DFT results

Hg2Pb2S3Se in P3m1, under 4.5 GPa pressure
functional: DFT-PBEsol
electron effective mass: 0.14 m0

Al4S2SeTe in P3m1
functional: PBE+D3(BJ)
electron effective mass: 0.47 m0

GeO8SiSn2 in I-4
functional: revTPSS
electron effective mass: 0.21 m0

Li4NCl in R-3m
functional: WC
electron effective mass: 0.42 m0